Computed values

[PET-OMAD-S (machine-learned potential)] rhombohedral GaBAs₂ (R3m, rhombohedral): bulk modulus B_0 = 88 GPa
[MACE-MPA-0 (machine-learned potential)] trigonal WMoCGe (P3m1, trigonal): bulk modulus B_0 = 217 GPa
[PET-OMAD-S (machine-learned potential)] cubic lithium fluoride (Fm3̄m, cubic): bulk modulus B_0 = 86 GPa [observed: bulk modulus = 67.1 GPa (rocksalt, 293 K)]
[PET-MAD-S 1.6 (machine-learned potential)] B2 RuTi (Pm3̄m, cubic): bulk modulus B_0 = 167 GPa
[PBEsol] Rh (Fm-3m): bulk modulus B_0 = 297 GPa [observed: bulk modulus = 270.4 GPa (300 K)]
[PET-OMat-S (machine-learned potential)] AlB2-type ZrB2 (P6/mmm): bulk modulus B_0 = 226 GPa [observed: bulk modulus = 215 GPa (AlB2 type)]
[EAM (force field)] rhombohedral ordered W₀.₆₂₅Mo₀.₃₇₅ (R32, rhombohedral): bulk modulus B_0 = 279 GPa
[PBEsol] tetragonal ordered ZnSe₀.₂₅Te₀.₇₅ (P4̄m2, tetragonal): bulk modulus B_0 = 54 GPa
[PET-OMAD-S (machine-learned potential)] hexagonal molybdenum zirconium nitride MoZr₃N₄ (P6̄m2, hexagonal): bulk modulus B_0 = 255 GPa
[PBEsol] delafossite silver indium oxide, under biaxial strain of -1% in the (0001) plane: bulk modulus B_0 = 131 GPa
[PBEsol] tetragonal B₂AsSb (P4̄m2, tetragonal), under biaxial strain of +3.6% in the (001) plane: bulk modulus B_0 = 96 GPa
[PET-OMAD-S+D3(BJ) (machine-learned potential)] hexagonal GaBNAs (P6̄m2, hexagonal): bulk modulus B_0 = 81 GPa
[PET-OMAD-S (machine-learned potential)] hexagonal titanium niobium nitride TiNb₂N₃ (P6̄m2, hexagonal): bulk modulus B_0 = 282 GPa
[PBEsol] cubic Mo-Ni compound Mo₃Ni (Pm3̄m, cubic): bulk modulus B_0 = 263 GPa
[PBE] Ag2AlGaTe4 (I-4): bulk modulus B_0 = 42 GPa
[PBEsol] rock-salt rubidium iodide (Fm3̄m, cubic): bulk modulus B_0 = 11 GPa [observed: bulk modulus = 10.532 GPa (isothermal)]